Simulation summary

crystal  symmetry  system  theory  remark  result
monoclinic Cd2CaC3N6  C2/m  oxygen incorporated on the nitrogen sublattice (site 1 of 2), dopant: O, 5.56%  r²SCAN  -  lattice constant a 6.240 Å; lattice constant b 10.90 Å; lattice constant c 5.369 Å; mean distance from the doped site to its nearest neighbour 1.217 Å; change in volume per atom 1.931 %
tetragonal Ni2BaAs2  I4/mmm  (101) surface, 7.7 Å thin film  GGA-PBEsol  -  mean distance to the nearest neighbour 2.488 Å; distance between the film's outermost nuclei 6.572 Å; shortest distance between two atoms 2.274 Å
rhombohedral NbTaLiNaO6  R3  -  GGA-PBEsol  doubtful: it includes the strain energy of another functional's geometry  formation energy -2.65 eV per atom
β-MoSi2  P6222  (0001) surface, 6.6 Å film  GGA-PBEsol  -  mean distance to the nearest neighbour 2.510 Å; distance between the film's outermost nuclei 4.439 Å; shortest distance between two atoms 2.448 Å
rock-salt ZrN  -  (110) surface, 8.1 Å thin film  GGA-PBE  -  density of states within about 0.2 eV of the Fermi level 0.547 states/eV per atom
ScOs2  P63/mmc  Ti substituting for Sc, 1 in 12  GGA-PBEsol  -  substitution energy 0.66 eV
cubic Sn3In  Fm-3m  -  DFT-LDA  doubtful: it includes the strain energy of another functional's geometry  energy of mixing from In and Sn in the Im-3m structure 16.66 meV/atom
monoclinic TiGe2O6  C2  (001) surface, 5.8 Å thin film  r²SCAN  -  ionization potential 7.60 eV
BaPtSi3  I4mm  (100) surface, 6.6 Å film  r²SCAN  -  density of states within about 0.2 eV of the Fermi level 0.449 states/eV per atom
rhombohedral ordered SnSe0.5Te0.5  R-3m  (11-20) surface, 8.7 Å thin film  HSE06@PBE  -  electron affinity 3.69 eV
CaEu  P-6m2  -  GGA-PBE  without LO-TO splitting  highest zone-center phonon frequency 123 cm⁻¹
monoclinic ZnCu7  P2/m  -  r²SCAN  -  density of states within about 0.4 eV of the Fermi level 0.293 states/eV per atom